(102)-oriented NbV3O10 surface (space group P-4m2, no. 115), terminated by O over O (out of VO3), a half layer of O, NbO2 (out of NbO3), V (out of VO) and O, from the bulk band edges by r²SCAN+rVV10 => IP 8.4 eV
Cu2CdGeTeSe3 (space group Cm), (110) surface, ending in half a plane of Te over Cd, from the bulk band edges by r²SCAN+rVV10 => IP 4.5 eV
(011)-oriented LiB13C2 surface (space group Imma, no. 74), terminated by Li over 2 B, from the bulk band edges by r2SCAN meta-GGA => IP 5.6 eV
SrAg2NiF6 (space group P21/c), (001) surface, ending in 2 F over SrNi, from the bulk band edges by r²SCAN+U => IP 5.8 eV
(11-20)-oriented Ba3GdInS6 surface (space group R-3c, no. 167), terminated by 2 Ba over 2 S, from the bulk band edges by HSE06 hybrid DFT => IP 4.6 eV
Cu4CdZnSn2S8 (space group P-42m), (102) surface, ending in half a plane of S over Cu2ZnSnS2, from the bulk band edges by r2SCAN meta-GGA => IP 5.4 eV
AgAlTeS (space group I212121), (011) surface, ending in Ag over Te, from the bulk band edges by HSE06 hybrid DFT => IP 5.7 eV
(01-18)-oriented CuPt-ordered In2AsP surface, terminated by In2AsP over In2AsP, from the bulk band edges by r²SCAN+rVV10 => IP 5.2 eV
(001)-oriented Ag2Ga2Te3Se surface (space group C2, no. 5), terminated by Ag over Te, from the bulk band edges by HSE06 hybrid DFT => IP 5.3 eV
(110)-oriented C18H12Lu2O14 surface (space group P-1, no. 2), terminated by a half layer of H2O2 over H, a half layer of H2O2 and 2 C, from the bulk band edges by HSE06 hybrid DFT => IP 7.7 eV
(010)-oriented La2HfVN5 surface (space group Cmc21, no. 36), terminated by N over N, from the bulk band edges by r2SCAN meta-GGA => IP 5.5 eV
NiF3 (space group R-3), (10-11) surface, ending in F over Ni, from the bulk band edges by HSE06 hybrid DFT (remark: The electron affinity lies outside the usual range, so it may be wrong) => IP 10.6 eV
(101)-oriented Ag2CuAsS4 surface (space group I-4, no. 82), terminated by a half layer of Ag over S, from the bulk band edges by r2SCAN meta-GGA => IP 5.3 eV
(10-1)-oriented double perovskite Ca2CrTaO6 surface, terminated by 2 O over O, from the bulk band edges by HSE06 hybrid DFT => IP 6.4 eV
(110)-oriented double perovskite Ba2YSbO6 surface (space group Fm-3m, no. 225), terminated by 2 O over Ba2YSbO2, from the bulk band edges by HSE06 hybrid DFT => IP 6.7 eV
(10-1)-oriented double perovskite Bi2NiMnO6 surface (space group P21/c, no. 14), terminated by a half layer of O over a half layer of O, O, Bi2NiMn, O, 2 O, 2 O and O, from the bulk band edges by r²SCAN+U => IP 5.3 eV
(110)-oriented AgCd2InS4 surface (space group I-42m, no. 121), terminated by Cd2S2 over AgInS2, from the bulk band edges by r²SCAN+rVV10 => IP 6.1 eV
CaBi2O6 (space group P-31m), (10-11) surface, ending in O over O and Bi, from the bulk band edges by r2SCAN meta-GGA => IP 7.7 eV
SrMg2As2 (space group P-3m1), (10-11) surface, ending in Mg over As, from the bulk band edges by HSE06 hybrid DFT => IP 4.0 eV
InAsO4·H2O (space group P-1), (1-10) surface, ending in H (out of H2O) over OH (out of H2O) and O, from the bulk band edges by HSE06 hybrid DFT => IP 8.8 eV
(101)-oriented LaYSe3 surface (space group Pnma, no. 62), terminated by La (out of LaSe2) over 2 Se (out of LaSe2) and Se, from the bulk band edges by r²SCAN+rVV10 => IP 4.6 eV
(111)-oriented cubic GeTe surface (space group Fm-3m, no. 225), terminated by a half layer of Ge over Te, from the bulk band edges by r²SCAN+rVV10 => IP 4.4 eV
(001)-oriented Al2Si2O7 surface (space group C2/c, no. 15), terminated by Al over 2 O, from the bulk band edges by r2SCAN meta-GGA => IP 7.0 eV
Rb2PuCl5 (space group Pnma), (100) surface, ending in Cl over Cl and 2 Rb, from the bulk band edges by r²SCAN+rVV10 => IP 4.6 eV
(10-1)-oriented Sr2SnGeTe4 surface (space group P2/m, no. 10), terminated by Te over SrSn, from the bulk band edges by HSE06 hybrid DFT => IP 4.2 eV
rock-salt LaN (space group Fm-3m), (100) surface, ending in LaN over LaN, from the bulk band edges by r2SCAN meta-GGA => IP 2.7 eV
(001)-oriented MgGa2TeSe3 surface (space group P1, no. 1), terminated by a half layer of Ga over Te, from the bulk band edges by HSE06 hybrid DFT => IP 5.9 eV
(102)-oriented Cu2InAlS4 surface (space group I-42m, no. 121), terminated by S over Cu2InAlS2, from the bulk band edges by HSE06 hybrid DFT => IP 6.0 eV
(100)-oriented BiSbO3 surface (space group Pnnm, no. 58), terminated by Bi over Sb, from the bulk band edges by HSE06 hybrid DFT => IP 5.4 eV
C6H2Cl3OTl (space group C2/c), (10-1) surface, ending in H over Cl, from the bulk band edges by r²SCAN+rVV10 => IP 5.2 eV
HgGa4As4S (space group R3m), (11-20) surface, ending in HgGa4As4S over HgGa4As4S, from the bulk band edges by HSE06 hybrid DFT => IP 5.4 eV
(101)-oriented natisite-type Na2TiGeO5 surface, terminated by a half layer of Na over 2 O, from the bulk band edges by HSE06 hybrid DFT => IP 6.7 eV